First-principles data

Crystal, Case, Theory, Remark, Activation energy from the adsorbed reactant [eV], "Ea,app (from the gas-phase reactant) [eV]"
splitting of adsorbed cyclo[CH(SiH3)CHCHCHCH] into surface-bound Cp and SiH3 fragments on the IrSi(011) slab terminated by silicon (cell edges b < a < c), -, rev-vdW-DF2, this method missed its lab check; a much lower path may exist; it probably has a faster way to split, 2.03, 0.33
"Me-amd loss from adsorbed Al(Me-amd)(C2H5)2, giving Al(C2H5)2* + Me-amd*, on Al/Ir-terminated IrAl(110)", "Me-amd: N,N'-dimethylacetamidinate", RPBE//rev-vdW-DF2, -, 0.14, 0.13